Simulation summary

InGaZnO4 (amorphous, low density, 5.24 g/cm³), In atom (bonded to 5 O at 2.08 to 2.22 Å), defect-free, quenched sample 8 / HSE06 on r2SCAN geometries (remark: such values missed their lab check, which had only other elements; a learned potential made the glass) / ¹¹⁵In C_Q: 165 MHz